Computed values

compound	theory	elastic constant C33 [GPa]	elastic constant C44 [GPa]	elastic constant C66 [GPa]
orthorhombic perovskite ScAlO3	SCAN	419	130	170